Calculations on Li2PdP2O7 in Imma, no. 74 with r2SCAN yield an isochoric specific heat at 298 K of 0.657 J/(g K).

Calculations on MgHg3Te4 in I-42m with r2SCAN+rVV10 yield an isochoric specific heat at 298 K of 0.171 J/(g K).

With r2SCAN, we obtain for Zr2ON2 in I4/mmm an isochoric specific heat at 298 K of 0.411 J/(g K).

Calculations on molybdenum(VI) oxide (MoO3) in Pc, no. 7 with r2SCAN yield an isochoric specific heat at 298 K of 0.499 J/(g K).

Calculations on gadolinium hafnate (Gd2Hf2O7) in C2/m, no. 12 with r2SCAN yield an isochoric specific heat at 298 K of 0.279 J/(g K).

With r2SCAN, we obtain for Sr5(PO4)3F in P63/m an isochoric specific heat at 298 K of 0.507 J/(g K).

With r2SCAN+rVV10, we obtain for Ba3GeS5 in I4/mcm, no. 140 an isochoric specific heat at 298 K of 0.324 J/(g K).

Calculations on Rb2MnTe2 in Ibam, no. 72 with r2SCAN+rVV10 yield an isochoric specific heat at 298 K of 0.254 J/(g K).

With r2SCAN, we obtain for zinc thioaluminate (ZnAl2S4) in I-4, no. 82 an isochoric specific heat at 298 K of 0.600 J/(g K).

Calculations on ZrCoAs in F-43m with r2SCAN yield an isochoric specific heat at 298 K of 0.306 J/(g K).

Calculations on Sc2SeO6 in P321, no. 150 with r2SCAN yield an isochoric specific heat at 298 K of 0.605 J/(g K).

Calculations on Zn3(AsO4)2 in P21/c with r2SCAN yield an isochoric specific heat at 298 K of 0.510 J/(g K).

Calculations on ZnBeSe2 in Pna21, no. 33 with r2SCAN yield an isochoric specific heat at 298 K of 0.376 J/(g K).

With r2SCAN+rVV10, we obtain for silver(II) hexafluoroantimonate (AgSb2F12) in P-1, no. 2 an isochoric specific heat at 298 K of 0.525 J/(g K).

With r2SCAN, we obtain for Na3GaS3 in P21/c, no. 14 an isochoric specific heat at 298 K of 0.690 J/(g K).

Calculations on Ba2GaSbO in P21/m with r2SCAN+rVV10 yield an isochoric specific heat at 298 K of 0.244 J/(g K).

Calculations on Na3Ca2BiO6 in Fddd, no. 70 with r2SCAN yield an isochoric specific heat at 298 K of 0.552 J/(g K).

With r2SCAN+rVV10, we obtain for C8H10K2N2Zn in C2/c, no. 15 an isochoric specific heat at 298 K of 1.22 J/(g K).

Calculations on CdBeS2 in I-42d, no. 122 with r2SCAN yield an isochoric specific heat at 298 K of 0.450 J/(g K).

Calculations on ordered ZnTe0.2Se0.8 in I-4m2, no. 119 with r2SCAN yield an isochoric specific heat at 298 K of 0.308 J/(g K).

With r2SCAN+U, we obtain for CaVF6 in P-1 an isochoric specific heat at 298 K of 0.809 J/(g K).

Calculations on MnSc2ZrS6 in R3, no. 146 with r2SCAN yield an isochoric specific heat at 298 K of 0.530 J/(g K).

With r2SCAN, we obtain for K2ZnF4 in I4/mmm an isochoric specific heat at 298 K of 0.723 J/(g K).

With r2SCAN+rVV10, we obtain for Na2Al2TeS3 in C2 an isochoric specific heat at 298 K of 0.549 J/(g K).